1. 4-layer WS₂ slab with the stacking sequence AbA BcB CbC BcB, sites lettered from the bottom, anions in capitals: rev-vdW-DF2 (remark: not checked against measurements; this method probably binds layers somewhat too strongly) Eb per interface 22.73 meV/Å²
2. a bilayer of PtSSe (Se-Pt-S from the bottom) on HfS2 sliding from AbC AbC to AbC BcA stacking, sites lettered from the bottom, anions in capitals, strained to a common lattice: r²SCAN+rVV10 (remark: not checked against measurements) interlayer binding energy for AbC AbC stacking 17.88 meV/Å², interlayer sliding barrier out of the AbC AbC stacking 20.30 meV per unit cell, sliding barrier normalized by interface area, out of AbC AbC stacking 1.792 meV/Å², sliding barrier out of AbC BcA stacking 9.46 meV per unit cell, peak shear stress τ_max, sliding from the AbC AbC stacking 406 MPa
3. van der Waals stack of 5 MoS₂ sheets in the order AbA, BaB, AcA, CbC, BcB, sites lettered from the bottom, anions in capitals: rev-vdW-DF2 (remark: not checked against measurements; this method probably binds layers somewhat too strongly) Eb per interface 22.72 meV/Å²
4. antiparallel BL SnS₂ in the AbC AcB → AbC BaC sliding transition, at -4% biaxial strain, sites lettered from the bottom, anions in capitals: optB86b-vdW (remark: not checked against measurements; this method probably binds layers somewhat too strongly) interlayer adhesion energy 20.47 meV/Å², sliding energy barrier 14.31 meV per unit cell, barrier height per unit area along the sliding path 1.332 meV/Å²
5. bilayer of GaSe-type Ga2SSe (S-Ga-Ga-Se from the bottom) on SnS2 sliding from AbC AccA to AbC BaaB stacking, sites lettered from the bottom, anions in capitals, strained to a common lattice: rev-vdW-DF2 (remark: not checked against measurements; sensitive to the choice of valence shells) interlayer binding energy (in AbC AccA stacking) 16.08 meV/Å², interlayer sliding barrier for sliding away from AbC AccA stacking 16.26 meV per unit cell, ΔE/A for sliding out of AbC AccA stacking 1.383 meV/Å², sliding barrier out of AbC BaaB stacking 14.79 meV per unit cell, peak τ along the sliding path out of AbC AccA stacking 314 MPa
6. a 5-layer stack of WSe2 in AbA BaB CbC BaB AbA stacking, sites lettered from the bottom, anions in capitals: rev-vdW-DF2 (remark: not checked against measurements; sensitive to the choice of valence shells) Eb per interface 22.79 meV/Å²
7. antiparallel bilayer of CdI2-type ZnBr2 on GaSe sliding from AbbA BaC to AbbA CbA stacking, sites lettered from the bottom, anions in capitals, strained to a common lattice: optB86b-vdW (remark: not checked against measurements; sensitive to the choice of valence shells) interlayer binding energy (in AbbA CbA stacking) 17.60 meV/Å², ΔE_slide from AbbA CbA stacking 13.56 meV per unit cell, sliding barrier per area (out of AbbA CbA stacking) 1.108 meV/Å², energy barrier for sliding out of AbbA BaC stacking 11.97 meV per unit cell, peak interlayer shear stress (out of AbbA CbA stacking) 251 MPa